Simulation summary

HSE06 predicts that a neutral missing Pt atom (V_Pt) in PtAu₂ (space group I4/mmm) (supercell size: 27 atoms) has an electronic density of states near the Fermi level (within about 0.4 eV) of 0.329 states/eV per atom. HSE06 predicts that rock-salt yttrium monotelluride (space group Fm3̄m) has an electronic density of states near the Fermi level (within about 0.4 eV) of 0.582 states/eV per atom, a shear modulus (VRH average) of 20.09 GPa, a Hill-averaged Young's modulus of 54.80 GPa, an elastic stiffness c11 of 171.0 GPa, an elastic stiffness c12 of 15.39 GPa and an elastic stiffness c44 of 4.10 GPa. PBEsol predicts that YScPd₂ (space group Immm) has an electronic density of states near the Fermi level (within about 0.4 eV) of 0.701 states/eV per atom. vdW-DF3-opt2 gives In₃Sn (space group P4/mmm) an electronic density of states near the Fermi level (within about 0.4 eV) of 0.483 states/eV per atom. LDA gives Li₃BaNb₄O₁₂ (space group Im3̄) an electronic density of states near the Fermi level (within about 0.4 eV) of 0.139 states/eV per atom. GFN1-xTB (tight binding) gives a neutral missing Si atom (V_Si) (next to 2 C) in GeSiC (space group Cm) (supercell size: 36 atoms) an electronic density of states near the Fermi level (within about 0.4 eV) of 0.187 states/eV per atom. r²SCAN-L gives Ba₃Ti₄O₉ (space group R3̄m) an electronic density of states near the Fermi level (within about 0.4 eV) of 0.385 states/eV per atom, a spin polarisation near the Fermi level of 46.48 % and a maximum local spin moment of 0.787 μB. optPBE-vdW gives neutral Ir on the Zr site (Ir_Zr) in Zr₃IrGa₅ (space group P31m) (supercell size: 27 atoms) an electronic density of states near the Fermi level (within about 0.4 eV) of 0.452 states/eV per atom. vdW-DF2 predicts that ScNi₂P₂ (space group I4/mmm) has an electronic density of states near the Fermi level (within about 0.4 eV) of 0.355 states/eV per atom. LDA gives a neutral B vacancy (site 3 of 3) in PuOsB4 (space group Cmmm) (24-atom cell) (remark: not the ground state) an electronic density of states near the Fermi level (within about 0.4 eV) of 0.956 states/eV per atom, a spin polarisation near the Fermi level of 71.01 %, a net spin magnetic moment per cell of 16.82 μB and a maximum local spin moment of 4.000 μB. r2SCAN gives Hf substituting for Ta (next to 2 Nb, 2 Ta and 4 W) in Ta2NbW5 (space group P2/m) (12.5% Hf) an electronic density of states near the Fermi level (within about 0.4 eV) of 0.592 states/eV per atom. PBEsol gives Pd₉PtAl₄ (space group P1) (pair in the middle configuration) an electronic density of states near the Fermi level (within about 0.4 eV) of 0.377 states/eV per atom. AM05 gives MgScNiCu (space group F-43m) an electronic density of states near the Fermi level (within about 0.4 eV) of 0.668 states/eV per atom. r²SCAN+D3(BJ)-ATM predicts that neutral In on the Te site (In_Te) in Y₁₀In₃Te₃ (space group P6̄2m) (supercell size: 32 atoms) has an electronic density of states near the Fermi level (within about 0.4 eV) of 0.714 states/eV per atom. r2SCAN gives a neutral Au-on-Al antisite in AuAg4Al (space group Cmmm) (36-atom cell) an electronic density of states near the Fermi level (within about 0.4 eV) of 0.278 states/eV per atom. HSE06 gives Cu substituting for Ag (10-fold site) in Ba5Ag3 (space group Fmmm) (1 in 12) an electronic density of states near the Fermi level (within about 0.4 eV) of 0.794 states/eV per atom. HSE06 predicts that Si at the Al position (Si_Al) in HfNb₂Al₂ (space group P4/mbm) (site fraction 1/12) has an electronic density of states near the Fermi level (within about 0.4 eV) of 0.439 states/eV per atom. rMS-RPBEl predicts that Hf4NiSi (space group P4/mcc) has an electronic density of states near the Fermi level (within about 0.4 eV) of 0.941 states/eV per atom. LDA predicts that Zr2TiN (space group Immm) has an electronic density of states near the Fermi level (within about 0.4 eV) of 0.786 states/eV per atom. PBEsol predicts that CaPd12Sn3 (space group P4/mmm) has an electronic density of states near the Fermi level (within about 0.4 eV) of 0.561 states/eV per atom. optB86b-vdW gives Sc₂RhGa₈ (space group Cmmm) an electronic density of states near the Fermi level (within about 0.4 eV) of 0.335 states/eV per atom. PBEsol gives Pb at the As position (Pb_As) in PdAsO₄ (space group I4₁md) (site fraction 1/6) an electronic density of states near the Fermi level (within about 0.4 eV) of 0.302 states/eV per atom. r2SCAN gives neutral Ti on the Hf site (Ti_Hf) (site 2 of 2) in ordered Hf₀.₇₅Ti₀.₂₅N (space group P4/mmm) (supercell size: 32 atoms) an electronic density of states near the Fermi level (within about 0.4 eV) of 0.381 states/eV per atom. r2SCAN gives Co₄Pd₃Ni₃ (space group Cm) an electronic density of states near the Fermi level (within about 0.4 eV) of 0.971 states/eV per atom, a spin polarisation near the Fermi level of -72.68 % and a maximum local spin moment of 2.111 μB.